Simulation summary

Within transition-state theory on r2SCAN+rVV10, an individual N atom on an uncovered MgO(100) substrate (remark: this method missed its lab check on barriers; assumes that the spin changes freely along the path) is found to have a rate per path of hopping in the easiest direction (25 °C) of 160 s⁻¹, a rate per path of hopping in the easiest direction (100 °C) of 46000 s⁻¹, a rate per path of hopping in the easiest direction (250 °C) of 3.1e+07 s⁻¹ and a rate per path of hopping in the easiest direction (400 °C) of 1.2e+09 s⁻¹.
Within transition-state theory on r2SCAN+rVV10 with PBEsol's prefactor, a single Au adatom on Zr(0001) (remark: this method missed its lab check on barriers; the slab's magnetism may be an artefact) is found to have a rate per path of hopping in the easiest direction (25 °C) of 4.4e+09 s⁻¹, a rate per path of hopping in the easiest direction (100 °C) of 1.4e+10 s⁻¹ and a rate per path of hopping in the easiest direction (250 °C) of 5.3e+10 s⁻¹.
a single Co adatom on monolayer h-BN under 3% of biaxial tension was studied in transition-state theory on HSE06//r2SCAN+rVV10 with r2SCAN+rVV10's prefactor (remark: the same calculation in r2SCAN+rVV10 missed its lab check on barriers; only a scale, as the barrier is under 3 kT), where its rate per path of hopping in the easiest direction (25 °C) equals 1.2e+12 s⁻¹, its rate per path of hopping in the easiest direction (100 °C) equals 1.5e+12 s⁻¹, its rate per path of hopping in the easiest direction (250 °C) equals 1.9e+12 s⁻¹ and its rate per path of hopping in the easiest direction (400 °C) equals 2.2e+12 s⁻¹.
a lone Ga adatom on an octahedrally coordinated (1T) SnS2 monolayer was studied in transition-state theory on rev-vdW-DF2 with r2SCAN+rVV10's prefactor (remark: the same calculation in r2SCAN+rVV10 missed its lab check on barriers), where its rate per path of hopping in the easiest direction (25 °C) equals 8.1e+09 s⁻¹, its rate per path of hopping in the easiest direction (100 °C) equals 2.3e+10 s⁻¹ and its rate per path of hopping in the easiest direction (250 °C) equals 7.9e+10 s⁻¹.
Within transition-state theory on RPBE with PBEsol's prefactor, a single W adatom on the Hf(0001) surface (remark: the same calculation in r2SCAN+rVV10 missed its lab check on barriers; the program warned about an electronic state; functionals disagree on its spin; the slab's magnetism may be an artefact; only a scale, as the barrier is under 3 kT) is found to have a rate per path of hopping in the easiest direction (250 °C) of 1.1e+11 s⁻¹ and a rate per path of hopping in the easiest direction (400 °C) of 2.1e+11 s⁻¹.
one Ag adatom on the H-saturated 4H-SiC(0001) surface, a single H on each topmost Si atom was studied in transition-state theory on r2SCAN+rVV10 (remark: this method missed its lab check on barriers; the search for paths was incomplete; only a scale, as the barrier is under 3 kT), where its rate per path of hopping in the easiest direction (25 °C) equals 2.2e+11 s⁻¹, its rate per path of hopping in the easiest direction (100 °C) equals 2.6e+11 s⁻¹, its rate per path of hopping in the easiest direction (250 °C) equals 3.1e+11 s⁻¹ and its rate per path of hopping in the easiest direction (400 °C) equals 3.4e+11 s⁻¹.
Within transition-state theory on PBEsol with r2SCAN+rVV10's prefactor, a single F adatom on the Zn(0001) surface (remark: the same calculation in r2SCAN+rVV10 missed its lab check on barriers; only a scale, as the barrier is under 3 kT) is found to have a rate per path of hopping in the easiest direction (25 °C) of 4.9e+11 s⁻¹, a rate per path of hopping in the easiest direction (100 °C) of 7.3e+11 s⁻¹, a rate per path of hopping in the easiest direction (250 °C) of 1.2e+12 s⁻¹ and a rate per path of hopping in the easiest direction (400 °C) of 1.5e+12 s⁻¹.
Within transition-state theory on RPBE with PBEsol's prefactor, an isolated Cu adatom on Ti(0001) under 1.5% biaxial compressive strain (remark: not checked against measurements; only a scale, as the barrier is under 3 kT) is found to have a rate per path of hopping in the easiest direction (25 °C) of 1e+12 s⁻¹, a rate per path of hopping in the easiest direction (100 °C) of 1.2e+12 s⁻¹, a rate per path of hopping in the easiest direction (250 °C) of 1.4e+12 s⁻¹ and a rate per path of hopping in the easiest direction (400 °C) of 1.5e+12 s⁻¹.
an individual B atom on an uncovered NiAl(110) substrate was studied in transition-state theory on rev-vdW-DF2 with r2SCAN+rVV10's prefactor (remark: the same calculation in r2SCAN+rVV10 missed its lab check on barriers), where its rate per path of hopping in the easiest direction (25 °C) equals 2.1e-11 s⁻¹, its rate per path of hopping in the easiest direction (100 °C) equals 1.3e-06 s⁻¹, its rate per path of hopping in the easiest direction (250 °C) equals 0.36 s⁻¹ and its rate per path of hopping in the easiest direction (400 °C) equals 390 s⁻¹.
a single Pd adatom on the Cu(110) surface was studied in transition-state theory on PBEsol with r2SCAN+rVV10's prefactor (remark: the same calculation in r2SCAN+rVV10 missed its lab check on barriers), where its rate per path of hopping in the easiest direction (25 °C) equals 450000 s⁻¹, its rate per path of hopping in the easiest direction (100 °C) equals 9.8e+06 s⁻¹, its rate per path of hopping in the easiest direction (250 °C) equals 3.3e+08 s⁻¹ and its rate per path of hopping in the easiest direction (400 °C) equals 2.3e+09 s⁻¹.
Within transition-state theory on RPBE, a single Bi adatom on the Ni(100) surface (remark: the same calculation in r2SCAN+rVV10 missed its lab check on barriers) is found to have a rate per path of hopping in the easiest direction (25 °C) of 260 s⁻¹, a rate per path of hopping in the easiest direction (100 °C) of 24000 s⁻¹, a rate per path of hopping in the easiest direction (250 °C) of 4.2e+06 s⁻¹ and a rate per path of hopping in the easiest direction (400 °C) of 7.4e+07 s⁻¹.
Within transition-state theory on HSE06//r2SCAN+rVV10 with r2SCAN+rVV10's prefactor, a single Ag adatom on bare GaAs(110) (remark: the same calculation in r2SCAN+rVV10 missed its lab check on barriers; the prefactor is assumed, and may be tenfold off) is found to have a rate per path of hopping in the easiest direction (25 °C) of 1.2e+07 s⁻¹, a rate per path of hopping in the easiest direction (100 °C) of 1.2e+08 s⁻¹, a rate per path of hopping in the easiest direction (250 °C) of 1.7e+09 s⁻¹ and a rate per path of hopping in the easiest direction (400 °C) of 7.6e+09 s⁻¹.
Within transition-state theory on rev-vdW-DF2 with r2SCAN+rVV10's prefactor, an individual Ni atom on an uncovered TiC(100) substrate (remark: the same calculation in r2SCAN+rVV10 missed its lab check on barriers) is found to have a rate per path of hopping in the easiest direction (25 °C) of 7.7e+10 s⁻¹ and a rate per path of hopping in the easiest direction (100 °C) of 1.7e+11 s⁻¹.
Within transition-state theory on PBEsol with r2SCAN+rVV10's prefactor, a single Pd adatom on the Ta(100) surface (remark: the same calculation in r2SCAN+rVV10 missed its lab check on barriers) is found to have a rate per path of hopping in the easiest direction (25 °C) of 6.1e-09 s⁻¹, a rate per path of hopping in the easiest direction (100 °C) of 8.4e-05 s⁻¹, a rate per path of hopping in the easiest direction (250 °C) of 4.4 s⁻¹ and a rate per path of hopping in the easiest direction (400 °C) of 1800 s⁻¹.
Within transition-state theory on RPBE, an isolated W adatom on Al(111) under 1.5% biaxial compressive strain (remark: not checked against measurements; the adatom is metastable, as it's lower once it enters or rearranges the surface; the prefactor is assumed, and may be tenfold off) is found to have a rate per path of hopping in the easiest direction (25 °C) of 1.9e+11 s⁻¹.
Within transition-state theory on r2SCAN+rVV10, a single Pd adatom on Mo(211) (remark: this method missed its lab check on barriers; the slab's magnetism may be an artefact) is found to have a rate per path of hopping in the easiest direction (25 °C) of 1.2e+07 s⁻¹, a rate per path of hopping in the easiest direction (100 °C) of 1.3e+08 s⁻¹, a rate per path of hopping in the easiest direction (250 °C) of 1.9e+09 s⁻¹ and a rate per path of hopping in the easiest direction (400 °C) of 8.2e+09 s⁻¹.